At the DFT-PBE level, a sheet of BiSbSe3 [R3m] (2 layers) (remark: doubtful: it includes the strain energy of another functional's geometry) shows a cleavage energy of -0.06 J/m².
According to HSE06@PBE, the (010) ordered Ge0.25Si0.75 surface [Imm2] (12.8 Å thick hydrogen-passivated film) has an electron affinity of 3.59 eV.